Calculated properties

compound & symmetry & method & remark & result \\
\hline
monoclinic Ca₂Rh₂ZnSn₃ & Cm & r2SCAN meta-GGA & - & elastic constant C46 -2.6 GPa \\
La3Pd4Al7 & C2/m & r2SCAN meta-GGA & - & elastic constant C11 151 GPa; elastic constant C12 69.0 GPa; elastic constant C13 58.1 GPa; elastic constant C22 156 GPa; elastic constant C23 77.9 GPa; elastic constant C33 136 GPa \\
Pt2SnSb & Pmma & r2SCAN meta-GGA & - & elastic constant C44 30.2 GPa; elastic constant C55 43.6 GPa; elastic constant C66 43.6 GPa \\
monoclinic Sc₄GeBiTe₂ & P2/m & r2SCAN+rVV10 & - & elastic constant C44 56.2 GPa; elastic constant C55 52.8 GPa; elastic constant C66 44.3 GPa; elastic constant C15 -13.9 GPa; elastic constant C25 14.8 GPa; elastic constant C35 -0.5 GPa \\
RhP3O9 & Cc & r2SCAN meta-GGA & - & elastic constant C11 133 GPa; elastic constant C12 55.4 GPa; elastic constant C13 33.6 GPa; elastic constant C22 156 GPa; elastic constant C23 57.9 GPa; elastic constant C33 103 GPa \\
monoclinic SrCaYRuO₆ & Pc & r2SCAN meta-GGA & - & elastic constant C11 231 GPa; elastic constant C12 130 GPa; elastic constant C13 88.5 GPa; elastic constant C22 248 GPa; elastic constant C23 81.3 GPa; elastic constant C33 275 GPa \\
trigonal Sr₃NiTa₂O₉ & P-3m1 & r2SCAN+U & - & elastic constant C11 282 GPa; elastic constant C12 103 GPa; elastic constant C13 104 GPa; elastic constant C33 288 GPa; elastic constant C44 88.7 GPa; elastic constant C14 -1.9 GPa \\
monoclinic PtN₂S₂ & C2/m & r2SCAN+rVV10 & elastically unstable & elastic constant C11 110 GPa; elastic constant C12 32.9 GPa; elastic constant C13 6.2 GPa; elastic constant C22 109 GPa; elastic constant C23 6.4 GPa; elastic constant C33 15.2 GPa \\